| formula | symmetry | case | method | remark | result |
|---|---|---|---|---|---|
| body-centered cubic Nb | - | C_i center, in the lowest form on its migration path | RPBE | the same calculation in PBEsol missed its lab check | lowest eigenvalue of the elastic dipole tensor (positive for lattice expansion) 6.8 eV; intermediate eigenvalue of the elastic dipole tensor (positive for lattice expansion) 6.8 eV; elastic dipole tensor, max. principal value (> 0 for expansion) 14.1 eV |
| α-Al2O3 | No. 167 | C_Al-F_O complex, charge +2, C1 symmetry, local vibrational mode: the 2nd highest of 3 | DFT (r2SCAN) | its lab check passed, but had no case like this | harmonic isotope shift ν(¹³C) − ν(¹²C) for substitution of the defect C atom -40.6 cm-1 |
| low-density amorphous InGaZnO4 (5.53 g/cm³) | - | In atom (with a share of the trapped electrons; neighbours O at 2.12, 2.13 and 2.13 Å; nearest metal Zn at 2.58 Å; 3.79 Å from the defect) at an O vacancy holding one H (charge -1; as H on metal; the missing O was bonded to 1 Ga and 2 Zn; nearest metals Zn at 1.8 Å, Zn at 2.5 Å, Ga at 2.7 Å, Zn at 3.4 Å and Ga at 3.8 Å) | LAK ΔSCF on r²SCAN geometries | not checked against measurements; a learned potential made the glass; metals trap two of the electrons, and in HSE06 such forms are almost never as stable as charge +1; without the cell's charged background, about 0.2 eV higher per unit of positive charge | core-electron binding energy shift ΔCEBE of In 3d from the In mean in the defect-free film -0.55 eV |
| surface reaction CH2CNC_ads → CH2C_ads + CN_ads over Ir(111) | - | - | optB88-vdW//rev-vdW-DF2 | not checked against measurements | energy change of the surface reaction, each species adsorbed on its own -0.49 eV |
| aqueous conversion of [Y(OH)(H2O)7]²⁺ (dodecahedral, singlet) to [Y(OH)(H2O)5]²⁺ (octahedral, singlet) | - | balanced by liquid water | r²SCAN-D4/SMD//B3LYP-D4 with no outer waters | not checked against measurements | standard Gibbs energy change at 25 °C 13.3 kJ mol⁻¹ |
| freestanding HfO2 membrane with (111) faces and 5 cation layers, derived from the polar oIII polymorph (Pca2_1) | - | polar axis c, in-plane lattice relaxed, with areas as cut, bare | r²SCAN+rVV10 | not checked against measurements | average nearest-neighbour bond length in cation plane 1 starting from the polarisation's positive face 2.104 angstrom; average nearest-neighbour bond length in cation plane 2 starting from the polarisation's positive face 2.115 angstrom; average nearest-neighbour bond length in cation plane 3 starting from the polarisation's positive face 2.115 angstrom; average nearest-neighbour bond length in cation plane 4 starting from the polarisation's positive face 2.116 angstrom; average nearest-neighbour bond length in cation plane 5 starting from the polarisation's positive face 2.098 angstrom |
| w-ZnO:Ca with Ca at 4.17% of cation sites | - | stress-free, one quasi-random Zn46Ca2O48 cell | DFT (PBEsol) | not checked against measurements | vL along c at constant D 6.26 km s⁻¹ |
| Si dangling bond (three O back bonds) near the interface of SiO2 with the polar faces of 4H-SiC | - | 4.6 Å into the amorphous SiO2 from interface 1, the Si face, (0001), of 4H-SiC against SiO2, total charge 0, reaction: Si-H + NH3 → Si-NH2 + H2 | DFT (r2SCAN) | one path at one site in one model; an end point may not be fully relaxed; the path dips below its start; only H's modes are counted; not checked against measurements | zero-point energy of the transition state minus that of the reactant state, with hydrogen -0.181 eV; ZPE correction to the forward barrier (D) -0.128 eV; ΔZPE of the reverse barrier with hydrogen 0.065 eV; zero-point energy correction to the reverse barrier for deuterium 0.046 eV; ΔZPE of reaction for H -0.246 eV; difference in zero-point energy between products and reactants, with deuterium -0.174 eV |